Simulation summary

r2SCAN+rVV10 predicts that Mg4Rh2CuAgSb4 (Pc) has a G of 35 GPa and a tensile modulus of 93 GPa.